DFT results

Task: estimate the HSE12 result for SnLaSe(100) surface (No. 129) (d_slab = 4.2 Å) (remark: doubtful: it includes the strain energy of another functional's geometry).
Answer: surface energy per unit area 0.53 J m⁻²

Q: What does PBEsol+D3(BJ) give for Sr3BaS4(110) surface (No. 123) (d_slab = 6.1 Å) (remark: doubtful: it includes the strain energy of another functional's geometry)?
A: The surface energy per unit area is 0.66 J m⁻².

Task: estimate the MACE-MPA-0 (machine-learned potential) result for Al2Ag3Au8(010) surface (No. 65) (d_slab = 7.5 Å).
Answer: surface energy per unit area 0.93 J m⁻²

Task: estimate the r²SCAN+SOC result for In5Ir2Ba(100) surface (No. 71) (d_slab = 10.9 Å) (remark: doubtful: it includes the strain energy of another functional's geometry).
Answer: surface energy per unit area 0.93 J m⁻²

Task: estimate the DFT-PBEsol result for PbCs2Cl2Br2(001) surface (No. 139) (d_slab = 8.9 Å).
Answer: surface energy per unit area 0.09 J m⁻²

Q: What does DFT-HSE06 give for CrPdO4(110) surface (No. 109) (d_slab = 6.7 Å) (remark: doubtful: it includes the strain energy of another functional's geometry)?
A: The surface energy per unit area is 0.98 J m⁻².

Task: estimate the r²SCAN+D3(BJ)-ATM result for the (001) surface of YCuS2 (P212121) (18.5 Å film).
Answer: surface energy per unit area 0.77 J m⁻²

Task: estimate the DFT-r2SCAN result for In5P4As(100) surface (No. 82) (d_slab = 18.7 Å).
Answer: surface energy per unit area 0.95 J m⁻²

Task: estimate the DFT-r2SCAN result for the (10-10) surface of Y6FeSn2 (P-62m) (7.0 Å film) (remark: doubtful: it includes the strain energy of another functional's geometry).
Answer: surface energy per unit area 1.18 J m⁻²

Task: estimate the BEEF-vdW result for Zn4Au2Zr3(001) surface (No. 12) (d_slab = 21.0 Å) (remark: doubtful: it includes the strain energy of another functional's geometry).
Answer: surface energy per unit area 1.31 J m⁻²

Q: What does DFT-r2SCAN give for Zn2CaSb2(10-11) surface (No. 164) (d_slab = 6.8 Å)?
A: The surface energy per unit area is 0.35 J m⁻².

Task: estimate the DFT-r2SCAN result for Pb2U(100) surface (No. 65) (d_slab = 9.0 Å) (remark: doubtful: it includes the strain energy of another functional's geometry).
Answer: surface energy per unit area 1.08 J m⁻²

Task: estimate the DFT-PBEsol result for CoYb3(100) surface (No. 62) (d_slab = 7.1 Å).
Answer: surface energy per unit area 0.83 J m⁻²

Task: estimate the HISS+SOC result for CoIrTa(10-10) surface (No. 194) (d_slab = 11.0 Å) (remark: doubtful: it includes the strain energy of another functional's geometry).
Answer: surface energy per unit area 2.82 J m⁻²

Task: estimate the DFT-PBEsol result for W2Ta5(0001) surface (No. 166) (d_slab = 13.0 Å).
Answer: surface energy per unit area 3.46 J m⁻²

Q: What does DFT-HSE06 give for SrHN(110) surface (No. 107) (d_slab = 13.2 Å)?
A: The surface energy per unit area is 0.20 J m⁻².